1. isolated system of one neutral iron atom and one neutral cobalt atom, lowest-energy state found, with respect to the isolated atoms: scalar-relativistic ωB97M-V (remark: not checked against measurements) interaction energy ΔE_int at 0.6 Å 576.0 eV, interaction energy ΔE_int at 0.7 Å 314.3 eV, interaction energy ΔE_int at 0.8 Å 180.5 eV, interaction energy ΔE_int at 0.9 Å 104.9 eV, interaction energy ΔE_int at 1 Å 60.63 eV, interaction energy ΔE_int at 1.1 Å 35.26 eV
2. gas-phase dissociative ionization e⁻ + (SiH2O)3 → H5O3Si3⁺ (SMILES O1[SiH]O[SiH2]O[SiH2]1) + H + 2 e⁻, parent molecule: cyclotrisiloxane: ωB97M-V//ωB97X-D3(BJ) (remark: not checked against measurements) thermodynamic threshold (T = 0 K) 10.66 eV
3. dried amorphous SiO2 substrate with exposed, strained silicon sites and 1.4 × 10¹⁴ free OH groups per cm², surface Si atom (bonded to 4 O, and to O of the adsorbate; 1.0 Å below the adsorbate-free surface's top heavy atom) beside intact adsorbed H2O2, areal coverage of 0.69 per square nanometer: r2SCAN on r2SCAN+rVV10 geometries (remark: one small patch, and a learned potential made the glass; the surface is metastable, as it has a lower form) ground-state Bader charge of Si 3.22 e, Bader charge on Si in the core-hole state, including the charge of the hole 3.36 e
4. lone tungsten atom on ruthenium (0001) carrying 25% of a monolayer of carbon: r2SCAN+rVV10 (remark: not checked against measurements; the adatom is metastable, as it's lower once it enters or rearranges the surface; it may sink or react before it hops; the added element's arrangement is assumed) activation energy for adatom hopping along the easiest direction 1.141 eV
5. isolated system of one neutral helium atom and one neutral bromine atom, energies in the center-of-mass system, collision at zero impact parameter, lowest state found: scalar-relativistic LDA (remark: not checked against measurements) apsis of the collision at 1000 eV 0.2369 Å, apsis of the collision at 3000 eV 0.1356 Å
6. [In(OH)3(H2O)3]⁰(aq), octahedral, spin multiplicity 1: B3LYP-D4/C-PCM with no outer waters d_min(In–OH) 2.082 Å, maximum In–O bond length to a hydroxide ligand 2.106 Å, minimum In–O(H2O) bond distance 2.360 Å, longest In–OH2 bond length 2.403 Å
7. Ca2MgPt2 (Immm), r2SCAN structure, axes a < b < c: LAK + Boltzmann transport with a constant relaxation time (remark: the same calculation in r2SCAN missed its lab check on Hall coefficients for a constant mean free path; a component's sign depends on the scattering that is assumed) ordinary low-field Hall coefficient RH for B ∥ a at 295 K (negative for electrons) -0.497 ×10⁻¹⁰ m³/C, ordinary RH at 295 K (H ∥ b, low-field limit, negative if electron-like) -1.36 ×10⁻¹⁰ m³/C, normal Hall coefficient at 295 K in a weak magnetic field parallel to c (negative for n-type conduction) -0.145 ×10⁻¹⁰ m³/C, ordinary Hall effect (OHE) coefficient averaged over orientations at 295 K (weak field, negative for electrons) -0.669 ×10⁻¹⁰ m³/C
8. a-SiOCN (11 at.% H, Si40O40N18C10H14 supercell), reaction Si-N + NH3 → Si-NH2 + H-N of one molecule with one Si-N bond, at one 1.73 Å bond picked as typical, with the attacked Si bonded to 2 O, 1 N and 1 C, and the leaving N to 3 Si at angles of 116° and 118° to the bond, in the product: r2SCAN+rVV10 (remark: the glass is a bond-switching model; the attacked bond doesn't fully break) Bader atomic charge Q of the attacked silicon centre 3.07 e, net Bader charge on the departing N -2.02 e, Bader charge of the molecule-derived N -1.49 e, Bader charge q(H) of the transferred atom 0.46 e